## Sn (space group I41/amd), white-tin-type structure, in shear on (110) along [001], other stresses relaxed
DFT (r2SCAN) results
remark: past the first instability in r2SCAN
length of the most stretched Sn–Sn bond at 10.5% shear strain: 3.083 Å
length of the most stretched Sn–Sn bond at 12.2% shear strain: 3.087 Å
length of the most stretched Sn–Sn bond at 14% shear strain: 3.092 Å
length of the most stretched Sn–Sn bond at 17.5% shear strain: 3.096 Å